Calculated properties

| compound | symmetry | case | method | remark | result |
|---|---|---|---|---|---|
| monoclinic BaSr5S2Se4 | Cm | - | DFT-PBEsol | - | low-frequency dielectric constant 12.1 |
| triclinic SiGe3S6Se2 | P1 | - | PET-MAD-S 1.6+D3(BJ) (machine-learned potential) | doubtful: it relaxed to a cell whose proportions differ from the given one's by over 8% | modulus of rigidity (Hill average) 6.74 GPa; Young's modulus (Voigt–Reuss–Hill average) 17.49 GPa; highest zone-center phonon frequency of the computed cell 548.2 cm-1; ΔH_mix relative to Si2S3Se (Cm) and Ge2S3Se (Cm) 2.432 meV atom⁻¹; isotropic Poisson ratio (VRH) 0.297 |
| cubic Cu7In | Fm-3m | - | PET-MAD-S 1.6 (machine-learned potential) | without LO-TO splitting | ω_max(Γ) 260 cm-1 |
| orthorhombic K4Cu4Se3S | Imm2 | - | DFT-PBEsol | - | modulus of rigidity (Hill average) 25.73 GPa; Young's modulus (Voigt–Reuss–Hill average) 64.05 GPa; highest zone-center phonon frequency of the computed cell 285.4 cm-1; ΔH_mix relative to KCuSe (P63/mmc) and KCuS (P63/mmc) 4.226 meV atom⁻¹; isotropic Poisson ratio (VRH) 0.245; longitudinal sound speed in the polycrystalline material 4.309 km/s |
| NbVMn2 | Fm-3m | - | vdW-DF-C09 | - | volume per atom 12.8 Å^3/atom |
| tetragonal LaNiAl3 | I4mm | - | r²SCAN+rVV10 | - | E_form -0.56 eV atom⁻¹ |
| trigonal HfSeTe | P3m1 | +2.4% uniaxial strain parallel to [11-20] | mBEEF | - | N(E) within ~0.2 eV of EF 0.174 states/eV per atom |
| monoclinic ordered Sc2S0.5Se2.5 | C2/m | - | PET-MAD-S 1.6 (machine-learned potential) | without LO-TO splitting | ω_max(Γ) 316 cm-1 |
| hexagonal BaGaSi | P-6m2 | - | r²SCAN+rVV10 | - | N(E) within ~0.4 eV of EF 0.426 states/eV per atom |
| orthorhombic NiSe2 | - | - | DFT-PBEsol | - | lowest zone-center optical phonon frequency (negative if imaginary) 77.28 cm-1 |
| CaIn2O4 | Fd-3m | - | r²SCAN+D3(BJ) | - | low-frequency dielectric constant 9.2 |
| orthorhombic Sc4Ag4AlIn3 | Imm2 | - | PET-OMat-S (machine-learned potential) | - | bulk modulus 74 GPa |